According to r²SCAN, a Zn atom (with a share of the trapped electrons; neighbours O at 2.01 and 2.12 Å; nearest metal Zn at 2.44 Å; 1.78 Å from the defect) at an O vacancy (charge 0; the missing O was bonded to 1 Ga and 2 Zn; nearest metals Zn at 1.8 Å, Zn at 2.4 Å, Ga at 3.5 Å, Zn at 3.6 Å and Zn at 3.6 Å) in amorphous-phase InGaZnO4 (remark: such values missed their lab check; a learned potential made the glass; it may ionize in a larger cell; includes a lasting rearrangement of the glass) has a ⁶⁷Zn quadrupole coupling constant (C_Q) of 36.1 MHz and a η (EFG) of 0.70.